| Formula | Symmetry | Case | Method | Remark | Result |
|---|---|---|---|---|---|
| TiO₂ | P3₁21 | [11̄00] axis strained uniaxially by +0.8% | MACE-MPA-0 (machine-learned potential) | - | strain energy per atom 0.159 meV per atom; uniaxial stress σ (positive in tension) 0.323 GPa |
| AlB2N2P | Amm2 | - | r2SCAN+rVV10 | - | ΔE_f -0.54 eV/atom |
| TaSiC₂ | R3m | lattice fixed to that of TiSiC₂ | GGA-PBEsol | - | stiffness matrix element C13 157.5 GPa; stiffness matrix element C33 450.1 GPa; stiffness matrix element C44 49.80 GPa; polycrystalline Poisson's ratio ν (Hill average) 0.338; longitudinal sound velocity v_l (polycrystalline) 6.702 km/s; aggregate shear-wave velocity V_S 3.320 km/s |
| C | - | two-dimensional (2D) nanosheet, in-plane strain: +1%, biaxial | LDA | - | strain energy per atom 6.833 meV per atom; average in-plane stress (tensile positive) 4.123 N/m |
| In₂GaSb₃S₉ | - | two-dimensional (2D) nanosheet | LDA | - | hole effective mass (harmonic mean over directions) 0.504 m_e |
| ordered Mo₀.₇₅W₀.₂₅S₂ | Imm2 | ε_biax = +1.5% in the (010) plane | GFN1-xTB (tight binding) | doubtful: it relaxed to a cell whose proportions differ from the given one's by over 8% | conduction-band effective mass 0.79 m_e |
| LaYO3 | P3m1 | +2.4% biaxial strain in the (0001) plane | GGA-PBE | - | average volume per atom 15.5 Å^3/atom |
| MnFeNi | I4mm | - | vdW-DF-cx | - | density of states N(E) averaged over approximately E_F ± 0.4 eV 1.253 states/eV per atom; maximum site-projected spin moment 2.000 μ_B |
| PbBr₂ | Cmce | ε_biax = +3% in the (001) plane | rev-vdW-DF2 | - | strain energy per atom 5.206 meV per atom; average in-plane stress (tensile positive) 0.778 GPa |
| Mg₃B₂S₆ | Pnnm | - | MACE-MPA-0 (machine-learned potential) | without LO-TO splitting | highest optical phonon frequency at Γ 792 cm⁻¹ |
| MoCrC2Se2 | P2/m | - | PET-OMat-S (machine-learned potential) | without LO-TO splitting | highest optical phonon frequency at Γ 709 cm⁻¹ |
| Hf₂SiN₄ | I4̄2d | ε_biax = +1.2% in the (001) plane | GGA-PBE | - | conduction-band effective mass 0.59 m_e |